Simulation summary

- YHfZr2P4 (yttrium hafnium zirconium phosphide) (P2/m, #10): r2SCAN N(EF) with SOC 0.40 per eV per atom, cohesive energy per atom with spin-orbit coupling (SOC) 5.90 eV/atom
- Ti6MoSb2 (P-62m): r2SCAN N(EF) with SOC 0.82 per eV per atom
- CaFe4Sb12 (Im-3): r2SCAN N(EF) with SOC 0.26 per eV per atom
- La-Ru-Cu-Sn compound La2RuCu3Sn4 (P-4m2, #115): r2SCAN N(EF) with SOC 0.40 per eV per atom
- Y-Pd-Au compound YPd2Au6 (C2/m, #12): r2SCAN N(EF) with SOC 0.29 per eV per atom
- Ti-Fe-Ru-Ir compound TiFeRuIr (F-43m, #216): r2SCAN N(EF) with SOC 0.23 per eV per atom, cohesive energy per atom with spin-orbit coupling (SOC) 5.98 eV/atom
- Mg-Pd-Pt-Zn compound MgPdPtZn (I-4m2, #119): r2SCAN N(EF) with SOC 0.20 per eV per atom
- Cr-Ir-Pt compound CrIrPt2 (P4/mmm, #123): r2SCAN N(EF) with SOC 1.02 per eV per atom, cohesive energy per atom with spin-orbit coupling (SOC) 5.28 eV/atom